Calculated properties

DFT (r2SCAN) gives a neutral Pd monovacancy (site 4 of 5) in ordered Ba0.5Ca0.5Pd5 (Pmmm) (24-atom supercell, referenced to the pure elements) a formation energy E_f of 0.85 eV.
DFT (PBEsol) gives a neutral Si monovacancy (site 3 of 5) in Ge10Si5C (P1) (32-atom supercell, referenced to the pure elements) (remark: doubtful: it relaxed to a cell whose proportions differ from the given one's by over 8%) a formation energy E_f of 2.08 eV.
SevenNet-l3i5 (machine-learned potential) predicts that a neutral Ta monovacancy in HfTaFe4 (F-43m) (24-atom supercell, referenced to the pure elements) has a formation energy E_f of 2.19 eV.
DFT (r2SCAN) gives a neutral P-on-Fe antisite in CaFeIrP2 (I-4m2) (25-atom cell, from the pure elements) a formation energy E_f of 2.63 eV.
MACE-MPA-0 (machine-learned potential) predicts that a neutral Bi-on-Sb antisite in Ag4BiSb (F-43m) (48-atom supercell, referenced to the pure elements) has a formation energy E_f of -0.30 eV.
HSE06+D3(BJ) gives a neutral S vacancy (site 2 of 6) in NbW3S6Te2 (Cm) (24-atom cell, from the pure elements) (remark: doubtful: it includes the strain energy of another functional's geometry) a formation energy E_f of 4.13 eV.
DFT (r2SCAN) gives a neutral In monovacancy (next to 5 In and 6 Pd) in PdIn (C2/m) (in the indium-rich limit, using a cell of 30 atoms) a formation energy E_f of 2.03 eV.
DFT (r2SCAN) predicts that a neutral Y vacancy (next to 1 Cu, 2 Se and 3 Te) in Y8CuTe4Se3 (R-3m) (32-atom cell, from the pure elements) has a formation energy E_f of 1.79 eV.
hybrid DFT (HSE06) predicts that a neutral Nb vacancy in Ta3Nb2VC6 (C2/m) (36-atom cell, from the pure elements) (remark: doubtful: it includes the strain energy of another functional's geometry) has a formation energy E_f of 4.49 eV.
hybrid DFT (HSE06) gives a neutral Pt monovacancy (next to 5 Pt, 4 Sc and 3 Si) in Sc3Pt7Si4 (P-1) (28-atom supercell, referenced to the pure elements) (remark: doubtful: it includes the strain energy of another functional's geometry) a formation energy E_f of 2.48 eV.
DFT (PBEsol) gives a neutral Ag monovacancy (site 4 of 4) in Ag4CuIn (P3m1) (24-atom supercell, referenced to the pure elements) a formation energy E_f of 1.07 eV.
MACE-MPA-0 (machine-learned potential) gives a neutral Pd monovacancy (site 4 of 4) in Pd9Ni2Te (P4/mmm) (24-atom supercell, referenced to the pure elements) a formation energy E_f of 0.73 eV.
DFT (r2SCAN) gives neutral Li in an interstitial position in ytterbium chromite (YbCrO3) (Pnma) (40-atom supercell, referenced to the pure elements) (remark: doubtful: it includes the strain energy of another functional's geometry) a formation energy E_f of 1.89 eV.
DFT (PBEsol) gives neutral N in an interstitial position in VNi2Ga (P6_3/mmc) (32-atom supercell, referenced to the pure elements) a formation energy E_f of -0.63 eV.
AM05 gives a neutral Mg vacancy (site 2 of 2) in Mg4SnSiO8 (P3m1) (42-atom cell, from the pure elements) (remark: doubtful: it includes the strain energy of another functional's geometry) a formation energy E_f of 10.16 eV.
r2SCAN+rVV10 gives a neutral Pb monovacancy (site 1 of 3) in ordered PbSnSe0.75Te1.25 (Cm) (32-atom supercell, referenced to the pure elements) (remark: doubtful: it includes the strain energy of another functional's geometry) a formation energy E_f of 1.67 eV.